Simulation summary

- trigonal Ni5Cu7 (P3m1): MACE-MPA-0 (machine-learned potential) energy of formation 0.02 eV per atom
- monoclinic MgVSe2 (C2/m): r2SCAN meta-GGA energy of formation -1.20 eV per atom
- tetragonal NaAlSe2 (I-42d): MACE-MPA-0 (machine-learned potential) energy of formation -1.05 eV per atom
- rhombohedral BaRh2Sn (R-3m): DFT (PBEsol) energy of formation -0.42 eV per atom
- monoclinic MoSn2S2Se4 (C2/m): rev-vdW-DF2 energy of formation -0.37 eV per atom
- cubic BaMg2La (Fm-3m): DFT-LDA energy of formation -0.01 eV per atom
- cubic Ba2IrNiO6 (Fm-3m): r2SCAN meta-GGA (remark: doubtful: the cell isn't fully relaxed) energy of formation -1.94 eV per atom
- monoclinic MgCd3Zn2O6 (Cm): HSE06 hybrid DFT energy of formation -1.47 eV per atom